Calculated properties

## 4H-SiC [P63mc, #186], substitutional P impurity at the Si site complexed with a substitutional B impurity at the C site (P_Si–B_C), global-minimum configuration found for each charge state
r²SCAN results
remark: not checked against measurements
(+1/0) CTL above the VBM: 0.01 eV
pressure coefficient of the (+1/0) transition level relative to the valence band maximum: 0 meV/GPa
linear pressure coefficient of E_CBM − ε(+1/0): 2 meV/GPa